Simulation summary

Q: What does LDA give for the (110) surface plane of Co-Ni-Al compound CoNiAl2 (P4/mmm) (4.1 Å thick film)?
A: The work function is 4.78 eV.

Task: estimate the optB88-vdW result for the (010) surface plane of HfTa2C3 (hafnium tantalum carbide) (Immm) (4.5 Å thick film).
Answer: work function 3.39 eV

Task: estimate the PBE result for a (001)-oriented film of NbC (niobium carbide) (about 11 Å thick, with hafnium in place of the outermost niobium).
Answer: work function 3.26 eV

Task: estimate the r²SCAN result for Zn_Bi in a sheet of Bi2Te3 (bismuth telluride) (x_Zn = 7.14%).
Answer: work function 5.62 eV

Task: estimate the r2SCAN+rVV10 result for the (100) surface plane of CoNi2Si6 (cobalt nickel silicide) (Immm) (7.6 Å thick film).
Answer: work function 5.04 eV

Q: What does BLYP give for a (100)-oriented Fe2LaAsN surface (Cmcm) (3.8 Å thick film) (remark: doubtful)?
A: The work function is 2.85 eV.

Task: estimate the vdW-DF-cx result for the (100) surface plane of TiNbO4 (titanium niobium oxide) (Cmmm) (9.9 Å thick film).
Answer: work function 4.90 eV

Q: What does PBEsol give for a 2D sheet of ordered Zr0.5Ti0.5Te2?
A: The work function is 4.86 eV.

Q: What does r²SCAN give for the (001) surface plane of Hf-Au compound Hf2Au (I4/mmm) (5.8 Å thick film)?
A: The work function is 3.93 eV.

Task: estimate the PBEsol result for the (001) surface plane of Mn-Fe compound Mn2Fe3 (C2/m) (13.3 Å thick film).
Answer: work function 4.09 eV

Task: estimate the PBEsol result for a (111)-oriented film of Mg-Zr compound MgZr3 (about 10 Å thick, with scandium in place of the outermost magnesium).
Answer: work function 4.13 eV

Q: What does PBE give for the (110) surface plane of Sc-Ta-Fe compound ScTaFe (Fmmm) (4.5 Å thick film) (remark: doubtful)?
A: The work function is 3.66 eV.